Simulation summary

1. bilayer of GaSe-type Ga2SSe (Se-Ga-Ga-S from the bottom) on ZrS2 sliding from AbC AccA to AbC BaaB stacking, stacking sequence read from the bottom up, capital letters denote anions, lattice-matched by strain: LDA (remark: not checked against measurements) peak shear stress between the layers when sliding away from AbC AccA stacking 439 MPa
2. bilayer of α-In2Se3-type Ga2S3 (fourfold side up) on α-In2Se3-type Ga2S3 (fourfold side down) sliding from AbBcA BcAaB to AbBcA CaBbC stacking, stacking written from the bottom layer up, anion sites capitalized: rev-vdW-DF2 (remark: not checked against measurements) peak interlayer shear stress (out of AbBcA BcAaB stacking) 390 MPa
3. bilayer WS$_2$ (0° twist, sliding from AbA BcB to AbA CaC), with +4% biaxial strain applied, stacking notation starts at the bottom, capitals mark anions: optB86b-vdW (remark: not checked against measurements) maximum shear stress along the interlayer sliding path 480 MPa